[r2SCAN+SOC] GaGeSb (R3̄m): electronic density of states near the Fermi level (within about 0.4 eV) = 0.090 states/eV per atom
[HSE12s] Pt₂ZnGa₂ (P3̄m1): electronic density of states near the Fermi level (within about 0.4 eV) = 0.266 states/eV per atom
[optB88-vdW] ordered Hf₀.₂Ti₀.₈C (I4/m): electronic density of states near the Fermi level (within about 0.4 eV) = 0.161 states/eV per atom
[SCAN] MgScIrPt (P4mm): electronic density of states near the Fermi level (within about 0.4 eV) = 0.228 states/eV per atom
[r2SCAN+SOC] LuCu₆O₈ (I4/mmm): electronic density of states near the Fermi level (within about 0.4 eV) = 0.434 states/eV per atom
[r²SCAN] Rh₂ZnIn₅ (P4₂/m), neutral interstitial C (Cᵢ), supercell size: 32 atoms: electronic density of states near the Fermi level (within about 0.4 eV) = 0.276 states/eV per atom
[r²SCAN] In₄AlPSb₄ (R3m), neutral P antisite on the In site (PIn) (site 2 of 4), supercell size: 30 atoms (remark: doubtful: the average over energy may be far from the value at the Fermi level itself, and can even change the other way): electronic density of states near the Fermi level (within about 0.4 eV) = 0.089 states/eV per atom
[GGA-PBEsol] ZnGa₃Al₁₂ (P4/mmm): electronic density of states near the Fermi level (within about 0.4 eV) = 0.365 states/eV per atom